crystal & space group & case & functional & near-Fermi-level density of states (DOS, window half-width ≈ 0.2 eV) [states/eV per atom] \\
\hline
Hf2TaS5Te & Cm, #8 & - & HSE06+D3(BJ) & 0.260 \\
Nb3B2 & P4/mbm & (101) surface, 8.7 Å film & GGA-PBEsol & 0.587 \\
Au2SnBi & Pmmn, #59 & - & r2SCAN+SOC & 0.396 \\
Cu2GeSSe2(0 1 0) surface & Imm2, #44 & d_slab = 11.5 Å & GGA-PBEsol & 0.191 \\